Computed values

Compound & Space group & System & Method & Result \\
\hline
BCT-zinc(II) oxide & - & (100) surface plane, slab thickness = 11.0 Å & GGA-PBEsol & surface energy γ 0.68 J m⁻² \\
Ru2PtNi2Al5 & #123 & (110) surface plane, slab thickness = 8.5 Å & r²SCAN & density of electronic states g(E) within roughly 0.2 eV on either side of the Fermi level 0.436 states/eV per atom \\